Computed values

Formula & Space group & Case & Method & Remark & Nearest-neighbour distance dNN of Sn (neighbour: Te), charge +2 [Å] & Displacement of Sn from the lattice site in charge state +2 [Å] & Nearest-neighbour distance dNN of Sn (neighbour: Sb), charge 0 [Å] & Displacement of Sn from the lattice site in charge state 0 [Å] & Nearest-neighbour distance dNN of Sn (neighbour: Sb), charge -2 [Å] & Displacement of Sn from the lattice site in charge state -2 [Å] \\
\hline
BiSbTe3 & P2/m, monoclinic & Sn_Te defect, an ordered alloy, on the 2n site with 1 Sb + 2 Bi neighbours at a mean 3.04 Å & r2SCAN+rVV10 & this charge state isn't settled & 2.96 & 0.91 & 2.98 & 0.39 & 3.00 & 0.43 \\